Simulation summary

1. Zn2HfO4 (I4_1/amd, tetragonal), phosphorus-on-oxygen substitution (P_O), 1 in every 16 substituted: PBEsol (remark: doubtful) total magnetic moment per cell 0.332 Bohr magnetons, maximum spin magnetic moment on a single atom 0.094 Bohr magnetons
2. WMoS4 (P-6m2, hexagonal), neutral molybdenum-site vacancy (V_Mo), 24-atom simulation cell: PBEsol (remark: doubtful) total magnetic moment per cell 0.000 Bohr magnetons, maximum spin magnetic moment on a single atom 0.000 Bohr magnetons
3. GaAl2PAs2 (Imm2), neutral As vacancy, 30-atom cell: PBE (remark: doubtful: the moment doesn't fit the electron count, so bands are partly filled on this k-mesh) total magnetic moment per cell 0.777 Bohr magnetons, maximum spin magnetic moment on a single atom 0.138 Bohr magnetons
4. K3As (P63/mmc), Ca substituting for K (11-fold site), 5.56% Ca: LDA (remark: doubtful) total magnetic moment per cell 0.000 Bohr magnetons, maximum spin magnetic moment on a single atom 0.000 Bohr magnetons
5. Ge3Si3N8 (P-6), neutral Ge vacancy, 28-atom cell: PBE total magnetic moment per cell 3.991 Bohr magnetons, maximum spin magnetic moment on a single atom 0.767 Bohr magnetons
6. ScYSi2O7 (C2, monoclinic), neutral lithium in an interstitial position (Li_i), 33-atom simulation cell: r²SCAN+D3(BJ) total magnetic moment per cell 1 Bohr magnetons, maximum spin magnetic moment on a single atom 0.357 Bohr magnetons
7. BaCrO2 (P4/mmm, tetragonal), bismuth-on-chromium substitution (Bi_Cr), 1 in every 8 substituted: PBEsol+U total magnetic moment per cell 3 Bohr magnetons, maximum spin magnetic moment on a single atom 3.524 Bohr magnetons
8. ScAlO3 (R32, rhombohedral), germanium-on-aluminum substitution (Ge_Al), 1 in every 8 substituted: LAK total magnetic moment per cell 1 Bohr magnetons, maximum spin magnetic moment on a single atom 0.345 Bohr magnetons
9. InGa3Se3S (P3m1, trigonal), neutral antisite indium on the selenium sublattice (In_Se) (site 3 of 3), 32-atom simulation cell: PBE+D3(BJ) (remark: doubtful: the moment doesn't fit the electron count, so bands are partly filled on this k-mesh) total magnetic moment per cell 0.556 Bohr magnetons, maximum spin magnetic moment on a single atom 0.076 Bohr magnetons
10. wurtzite ZnSe, bismuth-on-selenium substitution (Bi_Se), biaxial ε∥ = +0.75% on (0001), doping level 1/18: PBEsol (remark: doubtful: the moment doesn't fit the electron count, so bands are partly filled on this k-mesh) total magnetic moment per cell 0.771 Bohr magnetons, maximum spin magnetic moment on a single atom 0.189 Bohr magnetons
11. Mg4CdS5 (R3m, rhombohedral), iodine-on-sulfur substitution (I_S) (site 1 of 5), 6.67% I doping: PBE (remark: doubtful: the moment doesn't fit the electron count, so bands are partly filled on this k-mesh) total magnetic moment per cell 0.556 Bohr magnetons, maximum spin magnetic moment on a single atom 0.030 Bohr magnetons
12. KSn2Br5 (I4/mcm, tetragonal), neutral bromine-site vacancy (V_Br) (4-fold site), 32-atom simulation cell: LDA (remark: doubtful) total magnetic moment per cell 0.029 Bohr magnetons, maximum spin magnetic moment on a single atom 0.003 Bohr magnetons